optB88-vdW//rev-vdW-DF2 run on Ir(C2H5)F5 on the mixed aluminum/iridium-terminated IrAl (110) surface (remark: the same calculation in rev-vdW-DF2 missed its lab check) finished: ΔE_form (ref. Ir(s), CH4(g), HF(g), H2(g)) = 1.81 eV
HSE06 (relaxed in HSE06) run on Cl-doped amorphous In-Zn-O (one Cl_O, In:Zn = 1:2), O site originally coordinated by two Zn (1.95, 2.03 Å) and two In (2.12, 2.51 Å), Fermi level at the CBM, relative to ½Cl2 and ½O2 (remark: a learned potential made the glass; not checked against measurements; one site in one model) finished: defect formation energy, q = +1 = 0.75 eV
DFT-HSE06 run on fluorine interstitial (F_i) in amorphous In-Zn oxide with In:Zn = 5:1, at a site where it rests at charge -1 as a fluoride ion, with F bonded to In at 2.16 Å, In at 2.40 Å, In at 2.47 Å, In at 2.50 Å, Fermi level at the conduction band minimum, against ½F2 (remark: a learned potential made the glass; not checked against measurements; one site in one model) finished: defect formation energy, q = -1 = -2.23 eV
HISS run on substitutional chlorine impurity (Cl_O) in amorphous In-Ga-Zn-O of composition In:Ga:Zn = 1:3:6, O site with Ga–O = 1.82 Å and Zn–O = 1.87, 1.94 Å before defect formation, E_F = E_CBM, chemical potentials from ½Cl2 and ½O2 (remark: a learned potential made the glass; not checked against measurements; one site in one model; the ion has left its site, so it's more like an interstitial near a neutral vacancy) finished: defect formation energy, q = -1 = 2.11 eV